First-principles data

SmCo₁₂B₆ [R3̄m] by r2SCAN meta-GGA => V_zz(B) 0.70 ×10²¹ V/m², EFG asymmetry (B) 0.65, B quadrupolar coupling constant C_Q (absolute value) 0.688 MHz, highest zero-field quadrupole resonance frequency of the B nuclei 0.367 MHz
RaLa₂Br₈ [C2/m] by r2SCAN+rVV10 => calculated smallest direct band-gap energy E_g,dir 3.64 eV, calculated band gap in the presence of spin-orbit coupling 3.45 eV
Ba₃TaAs₄ [Pnma] by HSE06 hybrid DFT => calculated VBM–CBM gap 0.00 eV
AgAl₇ [Fmmm] by r2SCAN meta-GGA => average net Bader charge per Ag atom -1.08 e, average net Bader charge per Al atom 0.15 e